Calculated properties

With r2SCAN on HSE06 geometries, we obtain for niobium at a substitutional site in Si (charge 0, spin 1/2, about D2d symmetry, nucleus: Si with 4 Si at 2.35 to 2.36 Å, 3.84 Å from the atom with the most spin, mean of 4 alike) a spin-up minus spin-down electron count in the atom's Voronoi cell of 0.000 electrons.

Calculations on B on Si's site next to Sn on Si's site in alpha-quartz SiO2 (P3221) (charge 0, spin 1/2, about C1 symmetry, nucleus: Si with 4 O at 1.61 to 1.63 Å, 3.86 Å from the atom with the most spin) with PBEsol on HSE06 geometries yield a spin-up minus spin-down electron count in the atom's Voronoi cell of 0.000 electrons.

Calculations on Zr on Si's site in beta-Si3N4 (P63/m) (charge -1, spin 1/2, about Cs symmetry, nucleus: Zr with 5 N at 2.02 to 2.70 Å, part of the defect and with the most spin) with PBEsol on HSE06 geometries yield a spin-up minus spin-down electron count in the atom's Voronoi cell of 0.431 electrons.

Calculations on Si on Hf's site in monoclinic HfO2 (P21/c) (charge +1, spin 1/2, about C1 symmetry, nucleus: Hf with 7 O at 2.03 to 2.27 Å, 2.15 Å from the atom with the most spin) with r2SCAN on HSE06 geometries yield a spin-up minus spin-down electron count in the atom's Voronoi cell of -0.003 electrons.

Calculations on titanium on the silicon site in 4H-SiC (#186) (4H polytype, charge -1, spin 1/2, on the quasi-cubic site of Si, about C1 symmetry, nucleus: Si with 4 C at 1.83 to 1.90 Å, 3.15 Å from the atom with the most spin) with HSE (remark: not fully relaxed; sensitive to the k-mesh) yield a spin-up minus spin-down electron count in the atom's Voronoi cell of 0.009 electrons, a net s-electron spin within the atom's projector augmented-wave sphere of 0.002 electrons, a N<sub>p</sub>↑ − N<sub>p</sub>↓ in the atom's PAW sphere of 0.003 electrons and a N<sub>d</sub>↑ − N<sub>d</sub>↓ in the atom's PAW sphere of 0.001 electrons.